Calculated properties

1. YbFe6Ge6 (space group P6/mmm): r2SCAN Yb-5d N(E$_F$) per eV per Yb atom 0.20, Yb-4f N(E$_F$) per eV per Yb atom 0.38, Fe-3d N(E$_F$) per eV per Fe atom 0.32, Ge-4s N(E$_F$) per eV per Ge atom 0.018, Ge-4p N(E$_F$) per eV per Ge atom 0.091
2. silver ferrite (space group C2/c, no. 15): r²SCAN+U K/μ 3.35, longitudinal acoustic velocity 5.55 km s⁻¹, shear wave velocity 2.57 km s⁻¹, average sound speed v$_{avg}$ 2.89 km s⁻¹, T$_D$ 373 K, lower limit of lattice thermal conductivity 1.1 W m⁻¹ K⁻¹
3. HfMoMn$_4$ (space group F$\bar{4}$3m, no. 216): r2SCAN N(E$_F$) with SOC 0.66 per eV per atom
4. NaPuO3 (space group Pnma): r2SCAN distance to the convex hull 66 meV atom⁻¹, crystal binding energy relative to isolated atoms 5.30 eV atom⁻¹, density 7.63 g/cm³, ΔE$_f$ with SOC -2.805 eV atom⁻¹